First-principles data

Formula  Symmetry  Theory  Result
Sr4PtAu3  Pmm2  r2SCAN  Pt 5d orbital occupancy per atom 9.5; centroid of the occupied Pt 5d PDOS (EF = 0) -2.50 eV; Au 5d orbital occupancy per atom 9.9; centroid of the occupied Au 5d PDOS (EF = 0) -4.77 eV
MnPd12Cu6  R-3  r2SCAN  Mn 3d orbital occupancy per atom 5.4; centroid of the occupied Mn 3d PDOS (EF = 0) -2.95 eV; Pd 4d orbital occupancy per atom 9.4; centroid of the occupied Pd 4d PDOS (EF = 0) -2.61 eV; Cu 3d orbital occupancy per atom 9.8; centroid of the occupied Cu 3d PDOS (EF = 0) -2.09 eV
AgGa3Al3  P-1  r2SCAN  Al 3p orbital occupancy per atom 2.0; centroid of the occupied Al 3p PDOS (EF = 0) -4.60 eV
BaAg2GaS4  I222  r2SCAN  Ga 4p orbital occupancy per atom 1.7; S 3p orbital occupancy per atom 4.9; centroid of the occupied S 3p PDOS (EF = 0) -2.50 eV